{"compound": "Ca2MoO5", "space_group": "C2", "method": "r²SCANh", "computed minimum direct band gap [eV]": 4.28, "computed Eg^SOC [eV]": 4.18, "theoretical density [g/cm^3]": 3.55, "energy relative to the most stable decomposition products [meV per atom]": 73}
{"compound": "CuAs2O6", "space_group": "C2/m", "method": "r²SCAN+U, with HSE06's ε∞", "εs": 11.1}
{"compound": "diiridium trisulfide (Ir2S3)", "space_group": "Pbcn", "system": "(100)-oriented surface", "method": "r²SCAN+rVV10", "surface energy σ [J/m²]": 1.33}
{"compound": "In4SnTe7", "space_group": "Pmn2_1", "method": "AMSET without the carriers' screening of phonons (r²SCAN's bands fitted to HSE06's, with spin-orbit coupling)", "electron mobility at 300 K (AMSET) [cm²/(V s)]": 64, "n-type PF_max at 300 K calculated with AMSET [μW/(cm K²)]": 3.6, "AMSET thermopower at n = 10¹⁹ cm⁻³ and T = 300 K [μV K⁻¹]": -214, "peak dimensionless figure of merit for electron carriers at 300 K with an assumed phonon thermal conductivity κph": 0.10, "μe (AMSET, 300 K, second-best axis) [cm²/(V s)]": 48, "intrinsic electron–polar-phonon scattering rate at 300 K [per ps]": 51.3}
{"compound": "PbGa2Te2Se2", "space_group": "Cccm", "method": "r²SCAN+rVV10", "net magnetization [μB per atom]": 0.00}
{"compound": "Ca5Ga6O14", "space_group": "Cmc2_1", "method": "hybrid DFT (HSE06)", "average volume per atom [Å3/atom]": 13.7}
{"compound": "ZnScGaO4", "space_group": "R3m", "system": "(11-20) surface", "method": "r²SCAN+rVV10", "surface energy σ [J/m²]": 1.46}
{"compound": "Zr6ON5", "space_group": "C2/m", "method": "DFT (r2SCAN)", "shear modulus [GPa]": 138, "elastic modulus [GPa]": 349}
{"compound": "RbNaTe", "space_group": "P4/nmm", "method": "HSE06+D3", "average volume per atom [Å3/atom]": 34.3}
{"compound": "Ag2InAlSe4", "space_group": "I-4", "method": "HSE06+D3", "ΔEf [eV per atom]": -0.59}
{"compound": "Ta2V2AuC3", "space_group": "P6_3/mmc", "method": "DFT (r2SCAN)", "flat-surface solar absorptance [%]": 41, "visible light transmittance of a film 10 nm thick [%]": 21, "quasi-static Q_LSPR (−ε1/ε2) at 633 nm": 0.06, "reflectivity at 633 nm [%]": 58, "mean interband contribution to Im ε between 800 and 2500 nm": 48.0, "average 700–1350 nm optical absorption per particle volume for a small spherical nanoparticle in water [μm² per μm³]": 3.6}
{"compound": "ScCoNiSi3", "space_group": "I4/mmm", "method": "DFT (r2SCAN)", "bulk modulus K [GPa]": 157}